Computed values

We ran HSE on the P_Se defect in fischesserite Ag3AuSe2 (1 in 8) (remark: doubtful: it includes the strain energy of another functional's geometry) and found that its substitution energy E_sub is 1.42 eV.
We ran GGA-PBEsol on the Cl_O defect in Bi2O2Te (bismuth oxytelluride) [I4/mmm, tetragonal] (1 in 10) and found that its substitution energy E_sub is 2.38 eV.
We ran HSE on Cl substituting for Se (site 4 of 4) in KLaGeSe4 [P21] (1 in 16) (remark: doubtful: it includes the strain energy of another functional's geometry) and found that its substitution energy E_sub is 0.43 eV.
When the Zn_Si defect in TaNiSi [R-3m, rhombohedral] (1 in 8) is calculated with HSE (remark: doubtful: it includes the strain energy of another functional's geometry), the substitution energy E_sub is 1.23 eV.
We ran r²SCAN on the Sb_As defect in Ga3AlP2As2 [Amm2, orthorhombic] (1 in 8) and found that its substitution energy E_sub is 0.91 eV.
When the B_Si defect (site 2 of 2) in ZrNb2Si2C5 [P3m1, trigonal] (1 in 8) is calculated with HSE, the substitution energy E_sub is 2.67 eV.
When As substituting for S (4-fold site) in YCuS2 [Pnma] (1 in 16) is calculated with MACE-MPA-0 (machine-learned potential), the substitution energy E_sub is 2.10 eV.
We ran r2SCAN+SOC on In substituting for B in Ga2AlBN4 [P-42m] (1 in 4) and found that its substitution energy E_sub is 1.18 eV.
We ran PET-OMat-S (machine-learned potential) on Bi substituting for As in SC16 GaAs [Pa-3] (1 in 16) and found that its substitution energy E_sub is 0.95 eV.
We ran MACE-MPA-0 (machine-learned potential) on S substituting for Cl (site 2 of 2) in RbCl [R3m] (1 in 14) and found that its substitution energy E_sub is 3.18 eV.
We ran HSE on the As_Si defect (next to 3 Co and 1 Ni) in TaCoNiSi3 [R3m, rhombohedral] (1 in 12) and found that its substitution energy E_sub is 0.83 eV.
When the Cu_Co defect in TiIrCo4 [F-43m, cubic] (1 in 16) is calculated with HSE (remark: doubtful: it includes the strain energy of another functional's geometry), the substitution energy E_sub is -0.27 eV.
When the Sb_Si defect in SrAg2SiTe4 [I222, orthorhombic] (1 in 4) is calculated with r2SCAN+D4, the substitution energy E_sub is 1.15 eV.
We ran SevenNet-l3i5+D3(BJ) (machine-learned potential) on the K_Sr defect in Sr2SnO4 (strontium orthostannate) [P42/ncm, tetragonal] (1 in 8) and found that its substitution energy E_sub is 3.96 eV.
We ran N12 on the Hf_Nb defect in TiTaNbMo6 [Fmm2, orthorhombic] (1 in 4) (remark: doubtful: it includes the strain energy of another functional's geometry) and found that its substitution energy E_sub is 0.38 eV.
When the Sb_Ti defect in ordered Hf0.5Ti0.5Se2 [P2/m, monoclinic] (1 in 4) is calculated with MACE-MPA-0 (machine-learned potential) (remark: doubtful: it includes the strain energy of another functional's geometry), the substitution energy E_sub is 3.13 eV.
When Cd substituting for La in La2CuO4 [Cmce] (1 in 8) is calculated with HSE, the substitution energy E_sub is 6.81 eV.
When the Pt_Ni defect in Heusler LiNi2Ge (1 in 16) is calculated with HSE, the substitution energy E_sub is -0.61 eV.
We ran PET-OMat-S (machine-learned potential) on the Sb_Ge defect (site 2 of 2) in ordered Sn0.25Ge0.125Si0.625 [P3m1, trigonal] (1 in 6) and found that its substitution energy E_sub is 0.58 eV.
When Mn substituting for Ag in Ag3NO3Se [R3c] (1 in 12) is calculated with r2SCAN+rVV10, the substitution energy E_sub is -1.51 eV.
When Ba substituting for Sr (15-fold site) in Sr3Cu4Al2 [C2/m] (1 in 9) is calculated with GGA-PBEsol, the substitution energy E_sub is 0.21 eV.
We ran rev-vdW-DF2 on vanadium on the rhenium site in tetragonal Ba2CaReO6 (1 in 4) (remark: doubtful: it includes the strain energy of another functional's geometry) and found that its substitution energy E_sub is -2.03 eV.
When the Ru_Rh defect in Sc4RhNi2Zn [R-3m, rhombohedral] (1 in 4) is calculated with HSE, the substitution energy E_sub is 0.75 eV.
When the Zr_Ca defect (next to 12 Au and 2 Ca) in Ca2Au3Bi [P6/mmm, hexagonal] (1 in 12) is calculated with r2SCAN+SOC (remark: doubtful), the substitution energy E_sub is 0.73 eV.